orthorhombic Au<sub>2</sub>BrCs<sub>3</sub> (Immm) by PBEsol → electron effective mass m* 0.48 m₀
tetragonal CaFr<sub>2</sub>H<sub>4</sub> (I4/mmm) by PBEsol (remark: without LO-TO splitting) → ω<sub>max</sub>(Γ) 1028 cm-1
cubic AuMgPtSc (F-43m) by optPBE-vdW → K<sub>0</sub> 110 GPa
Nb2Pt (I4/mcm), on the lattice of Nb2Co by PBEsol+DMFT → largest long-lived d-shell local moment in the paramagnetic state 0.113 μ_B, maximum equal-time d-shell moment 1.728 μ_B, QP mass enhancement 1.094
monoclinic S<sub>5</sub>SeSr<sub>6</sub> (C2/m), (001) in-plane biaxial strain of +2.25% by PBEsol → elastic strain energy 7.548 meV atom⁻¹, mean in-plane stress σ<sub>∥</sub> (positive = tensile) 1.934 GPa
orthorhombic CaIrLaNi (Amm2) by HISS → theoretical band gap 0.00 eV
tetragonal ordered Sn<sub>0.25</sub>Si<sub>0.75</sub> (P-4m2), uniaxial [100] strain of +1.5% by PBEsol on HSE06 bands + SOC (remark: doubtful) → mean mobility of electrons over crystal directions at 300 K 1291 cm²/Vs, μ<sub>n</sub> (∥ stress, 300 K) 1032 cm²/Vs, mean transverse electron mobility (⊥ to the loading axis, 300 K) 1421 cm²/Vs, orientation-averaged mobility of holes at 300 K 2359 cm²/Vs, hole mobility along the stress direction at 300 K 483.8 cm²/Vs, average hole mobility perpendicular to the stress at 300 K 3296 cm²/Vs
stannite CdCu<sub>2</sub>SiTe<sub>4</sub> by r²SCAN → modulus of rigidity (Hill average) 24.04 GPa, VRH Young's modulus 63.79 GPa, elastic stiffness coefficient c<sub>11</sub> 87.61 GPa, elastic stiffness coefficient c<sub>12</sub> 56.34 GPa, elastic stiffness coefficient c<sub>13</sub> 49.90 GPa
tetragonal ordered YGa<sub>0.5</sub>Al<sub>0.5</sub> (P4/mmm) by rSCAN → formation energy -0.57 eV/atom
wurtzite AlN (P6<sub>3</sub>mc), (11-20) in-plane biaxial strain of -0.75% by r²SCAN → elastic strain energy 1.561 meV atom⁻¹, mean in-plane stress σ<sub>∥</sub> (positive = tensile) -3.211 GPa
rhombohedral ordered Mg<sub>0.5</sub>Zn<sub>0.5</sub>O (R3m), P = 6 GPa by vdW-DF → theoretical band gap 2.05 eV [lab value: Mg0.5Zn0.5O (alloy): band gap 4.5 eV (film)]
trigonal C<sub>3</sub>Ta<sub>4</sub>Zr<sub>2</sub> (P3m1) by PBEsol (remark: without LO-TO splitting) → ω<sub>max</sub>(Γ) 640 cm-1